| Formula | Space group | Theory | Volume per atom [A^3/atom] |
|---|---|---|---|
| H8 I10 In8 N1 P1 | P1 | r²SCAN+rVV10 | 28 |